[r²SCAN] Ag5Ge [P4/mmm, No. 123], spin polarization neglected: atomic volume = 18 Å^3/atom
[r²SCAN] MgLiH3 [R3c, No. 161]: mass of H2 liberated in step 1 per unit mass of starting material = 5.88 %